Calculated properties

We ran r2SCAN + SOC + Boltzmann transport with a constant mean free path on tetragonal NiGa5 [I4/mcm] (r2SCAN structure) (remark: the same calculation in r2SCAN missed its lab check; the mean Hall coefficient's sign depends on the scattering that is assumed; so anisotropic that a polycrystal's value can lie far from the mean) and found that its initial slope dρ_H/dB of the ordinary Hall resistivity for B ∥ a at 295 K (negative if electron-like) is 0.503 ×10⁻¹⁰ m³/C, its weak-field ordinary Hall constant at 295 K for a c-axis field (positive if hole-like) is -4.89 ×10⁻¹⁰ m³/C and its directionally averaged low-field Hall coefficient R0 at T = 295 K is -1.29 ×10⁻¹⁰ m³/C.
When Zr3Cu4Si6 [I4/mmm] (r2SCAN structure) is calculated with r2SCAN + Boltzmann transport with a constant mean free path (remark: this method missed its lab check; so anisotropic that a polycrystal's value can lie far from the mean), the initial slope dρ_H/dB of the ordinary Hall resistivity for B ∥ a at 295 K (negative if electron-like) is 4.47 ×10⁻¹⁰ m³/C, the weak-field ordinary Hall constant at 295 K for a c-axis field (positive if hole-like) is 1.74 ×10⁻¹⁰ m³/C and the directionally averaged low-field Hall coefficient R0 at T = 295 K is 3.56 ×10⁻¹⁰ m³/C.
We ran r2SCAN + Boltzmann transport with a constant mean free path on rhombohedral Bi3Se4 [R-3m] (r2SCAN structure) (remark: this method missed its lab check; without dispersion, so weakly bound layers or chains may lie too far apart; so anisotropic that a polycrystal's value can lie far from the mean) and found that its initial slope dρ_H/dB of the ordinary Hall resistivity for B ∥ a at 295 K (negative if electron-like) is -10.3 ×10⁻¹⁰ m³/C, its weak-field ordinary Hall constant at 295 K for a c-axis field (positive if hole-like) is 3.79 ×10⁻¹⁰ m³/C and its directionally averaged low-field Hall coefficient R0 at T = 295 K is -5.63 ×10⁻¹⁰ m³/C.
We ran LAK + Boltzmann transport with a constant mean free path on rhombohedral Mg3In [R-3m] (r2SCAN structure) (remark: the same calculation in r2SCAN missed its lab check) and found that its initial slope dρ_H/dB of the ordinary Hall resistivity for B ∥ a at 295 K (negative if electron-like) is 1.61 ×10⁻¹⁰ m³/C, its weak-field ordinary Hall constant at 295 K for a c-axis field (positive if hole-like) is -1.71 ×10⁻¹⁰ m³/C and its directionally averaged low-field Hall coefficient R0 at T = 295 K is 0.508 ×10⁻¹⁰ m³/C.
When cubic Li2PdSb [F-43m] is calculated with r2SCAN + Boltzmann transport with electron-phonon scattering (remark: this method missed its lab check on Hall coefficients for a constant mean free path), the ordinary RH (295 K, B → 0) is 2.44 ×10⁻¹⁰ m³/C and the phonon-limited Hall mobility μH at 295 K is 17 cm²/Vs.
We ran LAK + Boltzmann transport with a constant mean free path on AgMo6S8 Chevrel phase (r2SCAN structure) (remark: the same calculation in r2SCAN missed its lab check) and found that its initial slope dρ_H/dB of the ordinary Hall resistivity for B ∥ a at 295 K (negative if electron-like) is -0.352 ×10⁻¹⁰ m³/C, its weak-field ordinary Hall constant at 295 K for a c-axis field (positive if hole-like) is -0.669 ×10⁻¹⁰ m³/C and its directionally averaged low-field Hall coefficient R0 at T = 295 K is -0.458 ×10⁻¹⁰ m³/C.
When HfOs [Pm-3m] (r2SCAN structure) is calculated with r2SCAN + SOC + Boltzmann transport with a constant relaxation time (remark: the same calculation in r2SCAN missed its lab check on Hall coefficients for a constant mean free path), the ordinary RH (295 K, B → 0) is 7.97 ×10⁻¹⁰ m³/C.
We ran PBEsol + Boltzmann transport with a constant mean free path on cubic Y3Ni6Ga2 [Im-3m] (r2SCAN structure) (remark: the same calculation in r2SCAN missed its lab check) and found that its ordinary RH (295 K, B → 0) is -1.51 ×10⁻¹⁰ m³/C.
We ran r2SCAN + SOC + Boltzmann transport with a constant mean free path on orthorhombic Ca2Ni3Ge2 [Pmma] (r2SCAN structure, axes b < c < a) (remark: the same calculation in r2SCAN missed its lab check; so anisotropic that a polycrystal's value can lie far from the mean) and found that its initial slope dρ_H/dB of the ordinary Hall resistivity for B ∥ a at 295 K (negative if electron-like) is -3.18 ×10⁻¹⁰ m³/C, its ordinary Hall coefficient R0 at 295 K in a weak field parallel to b (negative for electron-like carriers) is 7.25 ×10⁻¹⁰ m³/C, its weak-field ordinary Hall constant at 295 K for a c-axis field (positive if hole-like) is 2.33 ×10⁻¹⁰ m³/C and its directionally averaged low-field Hall coefficient R0 at T = 295 K is 2.13 ×10⁻¹⁰ m³/C.
When KB6 [Pm-3m] (r2SCAN structure) is calculated with r2SCAN + Boltzmann transport with a constant mean free path (remark: this method missed its lab check), the ordinary RH (295 K, B → 0) is 3.50 ×10⁻¹⁰ m³/C.
We ran PBEsol + Boltzmann transport with a constant mean free path on FeB-type HfSi (r2SCAN structure, axes b < c < a) (remark: the same calculation in r2SCAN missed its lab check) and found that its initial slope dρ_H/dB of the ordinary Hall resistivity for B ∥ a at 295 K (negative if electron-like) is -7.84 ×10⁻¹⁰ m³/C, its ordinary Hall coefficient R0 at 295 K in a weak field parallel to b (negative for electron-like carriers) is -20.1 ×10⁻¹⁰ m³/C, its weak-field ordinary Hall constant at 295 K for a c-axis field (positive if hole-like) is -2.74 ×10⁻¹⁰ m³/C and its directionally averaged low-field Hall coefficient R0 at T = 295 K is -10.2 ×10⁻¹⁰ m³/C.
When ZrRhGe [Pnma] (r2SCAN structure, axes b < a < c) is calculated with PBEsol + Boltzmann transport with a constant relaxation time (remark: the same calculation in r2SCAN missed its lab check on Hall coefficients for a constant mean free path), the initial slope dρ_H/dB of the ordinary Hall resistivity for B ∥ a at 295 K (negative if electron-like) is -0.343 ×10⁻¹⁰ m³/C, the ordinary Hall coefficient R0 at 295 K in a weak field parallel to b (negative for electron-like carriers) is 2.19 ×10⁻¹⁰ m³/C, the weak-field ordinary Hall constant at 295 K for a c-axis field (positive if hole-like) is 1.65 ×10⁻¹⁰ m³/C and the directionally averaged low-field Hall coefficient R0 at T = 295 K is 1.16 ×10⁻¹⁰ m³/C.
When B2 MgTl (r2SCAN structure) is calculated with r2SCAN + Boltzmann transport with a constant relaxation time (remark: this method missed its lab check on Hall coefficients for a constant mean free path), the ordinary RH (295 K, B → 0) is -0.428 ×10⁻¹⁰ m³/C.
We ran r2SCAN + Boltzmann transport with a constant mean free path on orthorhombic Ba [Cmcm] (r2SCAN structure, axes a < c < b) (remark: this method missed its lab check; the structure isn't fully relaxed; the lattice has imaginary phonons at 295 K in one or more functionals) and found that its initial slope dρ_H/dB of the ordinary Hall resistivity for B ∥ a at 295 K (negative if electron-like) is 1.96 ×10⁻¹⁰ m³/C, its ordinary Hall coefficient R0 at 295 K in a weak field parallel to b (negative for electron-like carriers) is 8.19 ×10⁻¹⁰ m³/C, its weak-field ordinary Hall constant at 295 K for a c-axis field (positive if hole-like) is 24.4 ×10⁻¹⁰ m³/C and its directionally averaged low-field Hall coefficient R0 at T = 295 K is 11.5 ×10⁻¹⁰ m³/C.
When orthorhombic ZrVP [Pnma] (r2SCAN structure, axes b < a < c) is calculated with r2SCAN + SOC + Boltzmann transport with a constant relaxation time (remark: the same calculation in r2SCAN missed its lab check on Hall coefficients for a constant mean free path; the mean Hall coefficient's sign depends on the scattering that is assumed), the initial slope dρ_H/dB of the ordinary Hall resistivity for B ∥ a at 295 K (negative if electron-like) is 2.81 ×10⁻¹⁰ m³/C, the ordinary Hall coefficient R0 at 295 K in a weak field parallel to b (negative for electron-like carriers) is -2.31 ×10⁻¹⁰ m³/C, the weak-field ordinary Hall constant at 295 K for a c-axis field (positive if hole-like) is -5.29 ×10⁻¹⁰ m³/C and the directionally averaged low-field Hall coefficient R0 at T = 295 K is -1.60 ×10⁻¹⁰ m³/C.
We ran PBEsol + Boltzmann transport with a constant relaxation time on MoSi2-type Au2Al [I4/mmm] (r2SCAN structure) (remark: the same calculation in r2SCAN missed its lab check on Hall coefficients for a constant mean free path; the lattice has imaginary phonons at 295 K in one or more functionals) and found that its initial slope dρ_H/dB of the ordinary Hall resistivity for B ∥ a at 295 K (negative if electron-like) is 0.631 ×10⁻¹⁰ m³/C, its weak-field ordinary Hall constant at 295 K for a c-axis field (positive if hole-like) is 0.331 ×10⁻¹⁰ m³/C and its directionally averaged low-field Hall coefficient R0 at T = 295 K is 0.531 ×10⁻¹⁰ m³/C.
When tetragonal Pt5InAs [P4/mmm] (r2SCAN structure) is calculated with r2SCAN + SOC + Boltzmann transport with a constant mean free path (remark: the same calculation in r2SCAN missed its lab check; a component's sign depends on the scattering that is assumed), the initial slope dρ_H/dB of the ordinary Hall resistivity for B ∥ a at 295 K (negative if electron-like) is -1.85 ×10⁻¹⁰ m³/C, the weak-field ordinary Hall constant at 295 K for a c-axis field (positive if hole-like) is 1.33 ×10⁻¹⁰ m³/C and the directionally averaged low-field Hall coefficient R0 at T = 295 K is -0.790 ×10⁻¹⁰ m³/C.
When hexagonal Cu3Sn [P6_3/mmc] (r2SCAN structure) is calculated with r2SCAN + SOC + Boltzmann transport with a constant mean free path (remark: the same calculation in r2SCAN missed its lab check), the initial slope dρ_H/dB of the ordinary Hall resistivity for B ∥ a at 295 K (negative if electron-like) is 1.47 ×10⁻¹⁰ m³/C, the weak-field ordinary Hall constant at 295 K for a c-axis field (positive if hole-like) is 1.93 ×10⁻¹⁰ m³/C and the directionally averaged low-field Hall coefficient R0 at T = 295 K is 1.62 ×10⁻¹⁰ m³/C.
We ran HSE06 + Boltzmann transport with a constant relaxation time on orthorhombic Y3Pt2Ga9 [Immm] (r2SCAN structure, axes a < b < c) (remark: the same calculation in r2SCAN missed its lab check on Hall coefficients for a constant mean free path; a component's sign depends on the scattering that is assumed; so anisotropic that a polycrystal's value can lie far from the mean) and found that its initial slope dρ_H/dB of the ordinary Hall resistivity for B ∥ a at 295 K (negative if electron-like) is 2.16 ×10⁻¹⁰ m³/C, its ordinary Hall coefficient R0 at 295 K in a weak field parallel to b (negative for electron-like carriers) is 1.64 ×10⁻¹⁰ m³/C, its weak-field ordinary Hall constant at 295 K for a c-axis field (positive if hole-like) is 0.249 ×10⁻¹⁰ m³/C and its directionally averaged low-field Hall coefficient R0 at T = 295 K is 1.35 ×10⁻¹⁰ m³/C.
When PtTe2 [P-3m1] is calculated with r2SCAN + Boltzmann transport with electron-phonon scattering (remark: this method missed its lab check on Hall coefficients for a constant mean free path; without dispersion, so weakly bound layers or chains may lie too far apart), the initial slope dρ_H/dB of the ordinary Hall resistivity for B ∥ a at 295 K (negative if electron-like) is -6.62 ×10⁻¹⁰ m³/C, the weak-field ordinary Hall constant at 295 K for a c-axis field (positive if hole-like) is -6.17 ×10⁻¹⁰ m³/C, the directionally averaged low-field Hall coefficient R0 at T = 295 K is -6.47 ×10⁻¹⁰ m³/C and the phonon-limited Hall mobility at 295 K from direction-averaged transport coefficients is 20 cm²/Vs.
We ran LAK + Boltzmann transport with a constant relaxation time on Ca2Pd2Cd [Immm] (r2SCAN structure, axes a < b < c) (remark: the same calculation in r2SCAN missed its lab check on Hall coefficients for a constant mean free path) and found that its initial slope dρ_H/dB of the ordinary Hall resistivity for B ∥ a at 295 K (negative if electron-like) is -1.19 ×10⁻¹⁰ m³/C, its ordinary Hall coefficient R0 at 295 K in a weak field parallel to b (negative for electron-like carriers) is -1.02 ×10⁻¹⁰ m³/C, its weak-field ordinary Hall constant at 295 K for a c-axis field (positive if hole-like) is -2.42 ×10⁻¹⁰ m³/C and its directionally averaged low-field Hall coefficient R0 at T = 295 K is -1.54 ×10⁻¹⁰ m³/C.
We ran PBEsol + Boltzmann transport with a constant relaxation time on hexagonal YPdPb [P-62m] (r2SCAN structure) (remark: the same calculation in r2SCAN missed its lab check on Hall coefficients for a constant mean free path; so anisotropic that a polycrystal's value can lie far from the mean) and found that its initial slope dρ_H/dB of the ordinary Hall resistivity for B ∥ a at 295 K (negative if electron-like) is -0.432 ×10⁻¹⁰ m³/C, its weak-field ordinary Hall constant at 295 K for a c-axis field (positive if hole-like) is 25.1 ×10⁻¹⁰ m³/C and its directionally averaged low-field Hall coefficient R0 at T = 295 K is 8.08 ×10⁻¹⁰ m³/C.
When TiCu3 [Pmmn] (axes a < c < b) is calculated with r2SCAN + Boltzmann transport with electron-phonon scattering (remark: this method missed its lab check on Hall coefficients for a constant mean free path; so anisotropic that a polycrystal's value can lie far from the mean; may not be converged), the initial slope dρ_H/dB of the ordinary Hall resistivity for B ∥ a at 295 K (negative if electron-like) is -0.795 ×10⁻¹⁰ m³/C, the ordinary Hall coefficient R0 at 295 K in a weak field parallel to b (negative for electron-like carriers) is -0.534 ×10⁻¹⁰ m³/C, the weak-field ordinary Hall constant at 295 K for a c-axis field (positive if hole-like) is -0.296 ×10⁻¹⁰ m³/C, the directionally averaged low-field Hall coefficient R0 at T = 295 K is -0.542 ×10⁻¹⁰ m³/C and the phonon-limited Hall mobility at 295 K from direction-averaged transport coefficients is 1.9 cm²/Vs.
When D023-ZrGa3 (r2SCAN structure) is calculated with LAK + Boltzmann transport with a constant mean free path (remark: the same calculation in r2SCAN missed its lab check; so anisotropic that a polycrystal's value can lie far from the mean), the initial slope dρ_H/dB of the ordinary Hall resistivity for B ∥ a at 295 K (negative if electron-like) is -0.867 ×10⁻¹⁰ m³/C, the weak-field ordinary Hall constant at 295 K for a c-axis field (positive if hole-like) is -0.452 ×10⁻¹⁰ m³/C and the directionally averaged low-field Hall coefficient R0 at T = 295 K is -0.729 ×10⁻¹⁰ m³/C.